First-principles data

With LAK, we obtain for cubic S3 Se1 Sr4 (No. 221) a harmonic average of the effective mass of holes over crystal directions of 0.574 m_0 and a mixing energy relative to SrSe and SrS in the Fm-3m structure of 12.38 meV per atom.
With r²SCAN, we obtain for a sheet of Cr2I2ClBr3 (remark: doubtful) a harmonic average of the effective mass of holes over crystal directions of 4.536 m_0.
Calculations on tetragonal In1 N2 Sc1 (No. 141) with LDA yield a harmonic average of the effective mass of holes over crystal directions of 0.502 m_0.
With r²SCAN, we obtain for orthorhombic Mg6 Se1 Te7 Zn2 (No. 44) a harmonic average of the effective mass of holes over crystal directions of 0.377 m_0.
With optB88-vdW, we obtain for monoclinic La1 Nb2 O8 Sc1 (No. 8) a harmonic average of the effective mass of holes over crystal directions of 3.760 m_0.
With PBE, we obtain for Na3LiAl4O8 (C2) a harmonic average of the effective mass of holes over crystal directions of 2.571 m_0 and a mixing energy relative to LiAlO₂ and NaAlO₂ in the P41212 structure of 17.09 meV per atom.
Calculations on monoclinic Ge2 N4 Sn1 (No. 11) with PBEsol (remark: doubtful) yield a harmonic average of the effective mass of holes over crystal directions of 4.973 m_0.
With r²SCAN+D4, we obtain for rhombohedral Mg1 Sb1 Se3 (No. 148) a harmonic average of the effective mass of holes over crystal directions of 0.971 m_0.
Calculations on monoclinic In4 S2 Se1 Te1 (No. 6) with r²SCAN+D3(BJ) yield a harmonic average of the effective mass of holes over crystal directions of 0.297 m_0.
Calculations on trigonal As1 Au2 K10 P3 (No. 156) with revPBE (remark: doubtful) yield a harmonic average of the effective mass of holes over crystal directions of 2.356 m_0.
Calculations on orthorhombic Ge2 O8 Si1 Sn1 (No. 44) with r²SCAN+D3(BJ) yield a harmonic average of the effective mass of holes over crystal directions of 1.346 m_0.
With RPBE+D3, we obtain for monoclinic Ca4 Ge3 Sn1 Sr4 (No. 6) a harmonic average of the effective mass of holes over crystal directions of 0.397 m_0.
Calculations on orthorhombic Al4 Nb1 O16 Ta3 (No. 71) with PBEsol yield a harmonic average of the effective mass of holes over crystal directions of 1.640 m_0 and a mixing energy relative to AlNbO₄ and AlTaO₄ in the Cmmm structure of 0.062 meV per atom.
Calculations on monoclinic Cd4 Mg1 S3 Se3 Zn1 (No. 6) with LDA yield a harmonic average of the effective mass of holes over crystal directions of 0.265 m_0 and a mixing energy relative to MgCd₄ZnSe₆ and MgCd₄ZnS₆ in the Pm structure of 7.453 meV per atom.
With PBEsol, we obtain for a sheet of MoSSe a harmonic average of the effective mass of holes over crystal directions of 0.614 m_0.
With PBE+D3(BJ), we obtain for Mg6Al3BS12 (Pm) (remark: doubtful) a harmonic average of the effective mass of holes over crystal directions of 1.172 m_0.